Calculated properties

Within HSE06 hybrid DFT, V_O–2H complex near the interface of a-SiO2 on a-InGaZnO4 (a-SiO2 side of interface 2, d = 5.6 Å) (remark: one site in one model; one charge is only metastable; the passivant doesn't stay bonded at the defect; includes a wider rearrangement of the stack; an unsure charge correction; its depth differs with its charge; this method missed its lab check) is found to have a (+4/+2) charge transition level above the a-InGaZnO4 VBM of 3.57 eV and a (+4/0) charge transition level above the a-InGaZnO4 VBM of 2.64 eV.
oxygen vacancy with incorporated nitrogen near the interface between amorphous Al2O3 and the amorphous InGaZnO4 beneath it (a-InGaZnO4 side of interface 1, d = 1.5 Å) was studied in TASK (remark: one site in one model; a metastable level in HSE06; the defect moves or rebonds away from this site; a nearby site is lower; a lower state of another sort isn't counted; includes a wider rearrangement of the stack; the same calculation in HSE06 missed its lab check), where its (+4/+3) charge transition level above the a-InGaZnO4 VBM equals 1.08 eV.